Simulation summary

Nb3GaC2 [P63/mmc]
functional: r²SCAN
volume: 13.3 Å³ per atom

InZn2AgTe4 [I-42m], temperature: 300, grain: 20
functional: r2SCAN+rVV10
lattice thermal conductivity in its best direction at 300 K by the Boltzmann equation in r2SCAN: 3.76 W/(m K)
mean lattice thermal conductivity with one isotope of each element at 300 K by the Boltzmann equation in r2SCAN: 3.65 W/(m K)
share of the heat-carrying phonons' scattering that is by four-phonon collisions at 300 K by the Boltzmann equation in r2SCAN: 23.5 %
free path beyond which half of the heat is carried at 300 K by the Boltzmann equation in r2SCAN: 100.9 nm
lattice thermal conductivity along a at 300 K by the Boltzmann equation in r2SCAN: 3.76 W/(m K)
lattice thermal conductivity along b at 300 K by the Boltzmann equation in r2SCAN: 3.76 W/(m K)